Formula; Functional; Result
Ru(0001) on a Si2N2O(010) (sinoite structure) substrate; r2SCAN+rVV10 with HSE06 band edges; Schottky barrier height for electrons 4.23 eV
Pb(111) on a Hf-terminated HfB2(0001) (aluminium diboride structure) substrate; r2SCAN+rVV10; "work of separation 2.61 J m⁻²; adhesion energy Wad (capped at twice the metal's surface energy) 0.93 J m⁻²; contact angle 0 °; interlayer distance at the interface 2.58 Å"